First-principles data

Fr3(B12H12)At (space group R-3m) by DFT-r2SCAN → DOS effective mass m_d* of the conduction band 0.37 mₑ, N_C (300 K) 5.6e+18 cm^-3, spacing of the two lowest CBs 0.93 eV, hole effective mass 1.2 mₑ, hole density-of-states effective mass 9.1 mₑ, N_V (300 K) 6.9e+20 cm^-3
Li3BrCl2 (space group Fdd2) by DFT-r2SCAN → DOS effective mass m_d* of the conduction band 0.48 mₑ, N_C (300 K) 8.4e+18 cm^-3, spacing of the two lowest CBs 0.40 eV, hole effective mass 4.4 mₑ, hole density-of-states effective mass 4.4 mₑ, N_V (300 K) 2.3e+20 cm^-3
rhombohedral Ba₃Mo₂O₆N₂ (space group R3̄m) by DFT-r2SCAN → DOS effective mass m_d* of the conduction band 3.3 mₑ, N_C (300 K) 1.5e+20 cm^-3, spacing of the two lowest CBs 0.27 eV, hole effective mass 4.8 mₑ, hole density-of-states effective mass 11 mₑ, N_V (300 K) 9.7e+20 cm^-3
rhombohedral thallium hexafluoroantimonate (space group R3̄m) by DFT-r2SCAN → DOS effective mass m_d* of the conduction band 2.0 mₑ, N_C (300 K) 7.3e+19 cm^-3, spacing of the two lowest CBs 2.57 eV, hole effective mass 3.2 mₑ, hole density-of-states effective mass 11 mₑ, N_V (300 K) 9.5e+20 cm^-3